We ran r2SCAN+rVV10 on a-Zr0.36La0.26Si0.26Al0.12O1.81 (remark: a learned potential made the glass) and found that its Born effective charge averaged over Al atoms is 2.86 e, its Born effective charge averaged over La atoms is 4.12 e, its Born effective charge averaged over O atoms is -2.22 e, its Born effective charge averaged over Si atoms is 3.40 e and its Born effective charge averaged over Zr atoms is 4.77 e.
We ran HSE06 on a-As25Ga12Se13.2Si16Te33.8 (remark: a learned potential made the glass) and found that its calculated energy gap excluding band tails is 1.739 eV.